Formula  Space group  Method  Result  experiment
CdS  Cmc21  PBEsol  volumetric mass density 4.823 g cm⁻³; average nearest-neighbour interatomic distance 2.526 Å; unit cell dimension a 4.133 Å; lattice parameter b 7.159 Å; length of lattice vector c 6.725 Å; average Cd-site bond length (4 nearest neighbors) 2.528 Å  CdS (hexagonal, P63mc): density 4.82 g/cm³ (298 K)
Hg₄S₃Se  Pm  PBEsol  volumetric mass density 7.692 g cm⁻³; average nearest-neighbour interatomic distance 2.561 Å; unit cell dimension a 6.877 Å; lattice parameter b 4.206 Å; length of lattice vector c 7.295 Å; ∠(a, c) of the conventional cell 90.04 °  -